CuAg₅ in C2/m, no. 12, pH: 0 by DFT-r2SCAN → electrosorption potential of H in r2SCAN -0.10 V, electrosorption valency γ_H calculated with the r2SCAN functional 0.90, r²SCAN electrosorption potential of OH 0.11 V, electrosorption valency γ(OH) computed with the r2SCAN functional -1.2